At the r²SCAN+rVV10 level, the reaction C2H5S* + H2 → EtSH + H* at a full inhibitor layer of ethanethiol (bound by EtSH + OH* → C2H5S* + H2O; 4.5 per nm²) on amorphous Al2O3 with 7.2 OH per nm² (1.11 nm² cell) (remark: this method missed its lab check on layers' densities and losses; an approximate top, which may be no true saddle; one patch of a glass that a learned potential made; the slab has a lower form) shows an activation barrier relative to the adsorbed state of 1.45 eV and a transition-state level, with the zero of energy at the separated reactants of 1.40 eV. According to rev-vdW-DF2//r²SCAN+rVV10, the reaction Ge2H6(g) + H* → GeH3* + GeH4(g) (exchange with a surface group; the molecule's Ge atom gives one of its own H atoms to the leaving group, and takes the surface's) at a surface Si atom at a step's edge on H-passivated Si(001)-(2×1) with nonrebonded SB step edges (slab model with a 4.73 nm² lateral cell) (remark: not checked against measurements) has an Ea from the adsorbed state of 1.37 eV, a ΔE‡ measured from the infinitely separated reactants of 1.05 eV, a reverse barrier height with respect to the products in their adsorbed state of 1.25 eV and a max(Ej − Ei) over all states i and later states j of the reaction path, including the desorbed state of 1.40 eV.